With DFT (PBEsol), we obtain for a (001) slab of hafnium titanium antimonide (HfTi2Sb) (approximately 8 Å thick, indexed in the ordered unit cell, with Nb on the outermost Ti sites) a mean distance to the nearest neighbour of 2.782 Å, a height between the outermost atoms of 6.603 Å and a distance from a replaced site to the nearest atom of the rest of the film of 2.638 Å.